We ran r²SCAN on Ir5Ti (space group Cmmm, orthorhombic) and found that its Ti 3d partial density of states at the Fermi level per eV per Ti atom is 0.47 and its Ir 5d partial density of states at the Fermi level per eV per Ir atom is 0.78.
We ran r2SCAN+rVV10 on Au4BaSb4 (space group P42/n, tetragonal) and found that its Ba 5d partial density of states at the Fermi level per eV per Ba atom is 0.22, its Au 5d partial density of states at the Fermi level per eV per Au atom is 0.087, its Sb 5s partial density of states at the Fermi level per eV per Sb atom is 0.024 and its Sb 5p partial density of states at the Fermi level per eV per Sb atom is 0.42.
We ran r²SCAN on SrNi4P2 (space group Cmmm) and found that its Sr 4d partial density of states at the Fermi level per eV per Sr atom is 0.30, its Ni 3d partial density of states at the Fermi level per eV per Ni atom is 0.96 and its P 3p partial density of states at the Fermi level per eV per P atom is 0.53.
When Fe6Ga6Mn (space group Immm, orthorhombic) is calculated with r²SCAN, the Mn 3d partial density of states at the Fermi level per eV per Mn atom is 0.13, the Fe 3d partial density of states at the Fermi level per eV per Fe atom is 0.43, the Ga 4s partial density of states at the Fermi level per eV per Ga atom is 0.024 and the Ga 4p partial density of states at the Fermi level per eV per Ga atom is 0.20.
We ran r²SCAN on Ag2Al7Mg3 (space group R-3m, rhombohedral) and found that its Ag 4d partial density of states at the Fermi level per eV per Ag atom is 0.051 and its Al 3p partial density of states at the Fermi level per eV per Al atom is 0.28.
We ran r²SCAN on La5Sn3Zn (space group P63/mcm, hexagonal) and found that its La 5d partial density of states at the Fermi level per eV per La atom is 0.98, its La 4f partial density of states at the Fermi level per eV per La atom is 0.091, its Zn 3d partial density of states at the Fermi level per eV per Zn atom is 0.005, its Sn 5s partial density of states at the Fermi level per eV per Sn atom is 0.015 and its Sn 5p partial density of states at the Fermi level per eV per Sn atom is 0.19.
When As2CoHf3Zr3 (space group P-62m, hexagonal) is calculated with r²SCAN, the Hf 5d partial density of states at the Fermi level per eV per Hf atom is 0.72, the Zr 4d partial density of states at the Fermi level per eV per Zr atom is 0.80, the Co 3d partial density of states at the Fermi level per eV per Co atom is 0.72, the As 4s partial density of states at the Fermi level per eV per As atom is 0.007 and the As 4p partial density of states at the Fermi level per eV per As atom is 0.052.
We ran r²SCAN on Sc6ZrAl (space group Cmmm) and found that its Sc 3d partial density of states at the Fermi level per eV per Sc atom is 0.88, its Zr 4d partial density of states at the Fermi level per eV per Zr atom is 0.91 and its Al 3p partial density of states at the Fermi level per eV per Al atom is 0.33.
We ran r2SCAN+rVV10 on MnTe4Ti (space group P2/m, monoclinic) and found that its Mn 3d partial density of states at the Fermi level per eV per Mn atom is 0.30, its Ti 3d partial density of states at the Fermi level per eV per Ti atom is 0.69, its Te 5s partial density of states at the Fermi level per eV per Te atom is 0.006 and its Te 5p partial density of states at the Fermi level per eV per Te atom is 0.36.
We ran r²SCAN on Hf4In5Al (space group P4/m) and found that its Hf 5d partial density of states at the Fermi level per eV per Hf atom is 0.81, its In 5s partial density of states at the Fermi level per eV per In atom is 0.024, its In 5p partial density of states at the Fermi level per eV per In atom is 0.15 and its Al 3p partial density of states at the Fermi level per eV per Al atom is 0.19.
We ran r²SCAN on AuSnTb (space group P63mc, hexagonal) and found that its Tb 5d partial density of states at the Fermi level per eV per Tb atom is 0.22, its Au 5d partial density of states at the Fermi level per eV per Au atom is 0.034, its Sn 5s partial density of states at the Fermi level per eV per Sn atom is 0.003 and its Sn 5p partial density of states at the Fermi level per eV per Sn atom is 0.069.
We ran r²SCAN on Mg2S3Sc (space group P-3m1, trigonal) and found that its Sc 3d partial density of states at the Fermi level per eV per Sc atom is 1.24 and its S 3p partial density of states at the Fermi level per eV per S atom is 0.036.